First-principles data

DFT (PBEsol) predicts that substitutional carbon on the nitrogen site (next to 1 Nb, 3 Ta and 2 V) in Ta2NbVN4 [Pmm2] (substitution level 1/16) has a density of states within about 0.4 eV of the Fermi level of 0.265 states/eV per atom.
r2SCAN meta-GGA gives RuCrP2 [Pmc21] a formation energy of -0.50 eV/atom.
PET-OMat-S (machine-learned potential) gives Ta3NbC2N2 [P-6m2] a shear modulus (Hill average) of 166.9 GPa, a Young's modulus (Hill average) of 422.2 GPa, an elastic constant C11 of 519.8 GPa, an elastic constant C12 of 165.4 GPa, an elastic constant C13 of 166.4 GPa and an elastic constant C33 of 671.7 GPa.
DFT (PBEsol) gives ordered RhPSe0.5S0.5 [P21] (remark: doubtful) a hole mass (harmonic mean over directions) of 0.389 m_e.
r²SCAN+rVV10 predicts that substitutional lead on the indium site (site 2 of 2) in In4GaAlN6 [R3] (substitution level 1/8) has a substitution energy of 2.01 eV.
vdW-DF-cx gives a neutral O vacancy in KGeO6I [P312] (27-atom cell, from the pure elements) (remark: doubtful: it includes the strain energy of another functional's geometry) a formation energy of 0.91 eV.
r2SCAN meta-GGA predicts that a neutral hafnium vacancy defect in ordered Hf0.5Ti0.5Rh3 [P4/mmm] (32-site supercell) has a mean outward shift of the defect site's first shell of neighbours of -0.062 Å and a largest shift of a host atom of 0.085 Å.
HSE06 hybrid DFT predicts that Pb substituting for In in InAl3BAs5 [R3m] (1 in 4) (remark: doubtful: a missing or small moment may come from starting with too little spin, or none) has a calculated gap between filled and empty levels of 0.000 eV, a net spin moment of the cell of 0.000 μB and a largest spin moment on one atom of 0.000 μB.
r²SCAN+rVV10 gives substitutional tin on the bismuth site (site 2 of 2) in MgFeBi2O6 [R3] (substitution level 1/8) a density of states within about 0.4 eV of the Fermi level of 0.047 states/eV per atom, a spin polarisation near the Fermi level of 79.51 %, a net spin moment of the cell of 17 μB and a largest spin moment on one atom of 4.002 μB.
r2SCAN meta-GGA predicts that a (001) slab of Ti6C2O [P42/mnm] (film thickness 18.3 Å) has a density of states within about 0.2 eV of the Fermi level of 0.660 states/eV per atom.
HSE12s gives a (101) slab of YHf4Co5 [P4/mmm] (film thickness 9.2 Å) a magnetic moment of 0.44 μB/atom.
HSE12 gives a (100) slab of PtSnS [Pca21] (film thickness 6.1 Å) a calculated smallest direct gap of 2.054 eV.
DFT (PBEsol) predicts that BaLaZn2Si2 [P-3m1] has an elastic constant C33 of 99.31 GPa, an elastic constant C44 of 39.06 GPa, a Poisson's ratio (Hill average) of 0.216, a longitudinal speed of sound in a polycrystal of 4.783 km/s, a transverse speed of sound in a polycrystal of 2.877 km/s and an elastic Debye temperature of 329.8 K.
optB88-vdW gives a 2D sheet of BiSbSTe2 [Cm] (number of layers: 2) (remark: doubtful) an electron affinity of 4.23 eV.
r²SCAN+SOC predicts that a (110) slab of VPd2Au2 [I4/mmm] (film thickness 7.8 Å) has a density of states within about 0.2 eV of the Fermi level of 0.664 states/eV per atom.
r2SCAN meta-GGA gives Al2NP [R3m] a lattice constant a of 3.458 Å, a lattice constant c of 17.35 Å, a density of 2.743 g/cm³, a mean distance to the nearest neighbour of 2.025 Å and a shortest distance between two atoms of 1.896 Å.
r²SCAN-L predicts that a neutral sulfur antisite on the silver site in lenaite (AgFeS2) (40-site supercell) has a net spin moment of the cell of 1 μB and a largest spin moment on one atom of 3.249 μB.
r2SCAN meta-GGA gives As substituting for B in wurtzite BP [P63mc] (1 in 24) a lattice constant a of 3.232 Å, a lattice constant c of 5.305 Å, a mean distance from the doped site to its 4 nearest neighbours of 2.309 Å and a change in volume per atom of 2.771 %.
SG4 predicts that ordered Mg2.5Cd0.5La4Ge [I4/mmm] has a formation energy of -0.31 eV/atom.
r2SCAN meta-GGA predicts that a neutral titanium vacancy defect in TiTa2W5 [I4/mmm] (32 atoms per supercell, pure elements as reference) has a formation energy of 4.33 eV.
HSE06 hybrid DFT predicts that ordered Cd0.25Zn0.75Se0.75Te0.25 [R3m] has a calculated widest gap near the Fermi level of 1.794 eV and a calculated gap between filled and empty levels of 1.794 eV.
r2SCAN meta-GGA predicts that NaAgTe2O7 [Imma] has a volume of 12.6 Å³/atom.
r2SCAN meta-GGA predicts that a neutral magnesium vacancy defect (12-fold site) in Mg2Rh [Cmcm] (36-atom supercell, Mg-rich conditions) has a formation energy of 0.83 eV.
r²SCAN+D3(BJ) gives a neutral La vacancy (next to 2 C, 1 N and 3 O) in La6CN2O3 [C2/m] (36-atom cell, from the pure elements) a formation energy of 3.79 eV.
PET-OMat-S (machine-learned potential) predicts that a (10-11) slab of Ru2Co5 [R-3m] (film thickness 11.0 Å) has a surface energy of 2.27 J/m2.
HSE06 hybrid DFT predicts that a (110) slab of La3Ni3Ge2 [Cmcm] (film thickness 7.8 Å) has a density of states within about 0.2 eV of the Fermi level of 0.424 states/eV per atom.
TASK predicts that the (010) surface of InAlPSb [Cc] (17.0 Å film) has an ionization potential of 5.17 eV.
PBEsol0 gives substitutional vanadium on the titanium site in SrTiF6 [Fm-3m] (substitution level 1/4) (remark: doubtful) a calculated widest gap near the Fermi level of 3.986 eV.
MS-PBEl predicts that substitutional rhodium on the cobalt site (site 2 of 3) in Ir2Co5 [R-3m] (with 5% rhodium) has a density of states within about 0.4 eV of the Fermi level of 0.957 states/eV per atom, a spin polarisation near the Fermi level of -41.42 %, a net spin moment of the cell of 40.19 μB and a largest spin moment on one atom of 1.959 μB.
PBEsol+DMFT gives a (110) slab of MnRuNiGa [F-43m] (film thickness 4.1 Å) a largest lasting moment of a d shell in the paramagnet of 3.774 μB and a largest instantaneous moment of a d shell of 3.897 μB.
DFT (PBEsol) gives a neutral Co vacancy in YCo2Si2 [I4/mmm] (25-atom cell, from the pure elements) a formation energy of 1.83 eV.
r2SCAN meta-GGA predicts that a (0001) slab of VRu3 [P63/mmc] (film thickness 6.3 Å) has a surface energy of 2.51 J/m2.